DFT results

| formula | space group | functional | ωp [eV] | root-mean-square Fermi velocity [×10⁵ m/s] | ρλ [×10⁻¹⁶ Ω m²] | ωp,min [eV] | highest plasma frequency ωp in any direction [eV] | ρ × λ (best axis) [×10⁻¹⁶ Ω m²] |
|---|---|---|---|---|---|---|---|---|
| Sc6MgAl5 | Cmmm | r2SCAN | 3.08 | 4.13 | 22.4 | 2.76 | 3.33 | 19.9 |